Simulation summary

We ran hybrid DFT (HSE06) on BaCaZrPbO<sub>6</sub> in Cm (superlattice with a 1 + 1 repeat) and found that its average nearest-neighbor distance around Ba (CN = 12) is 2.961 Å and its average nearest-neighbor distance around Ca (CN = 12) is 2.943 Å.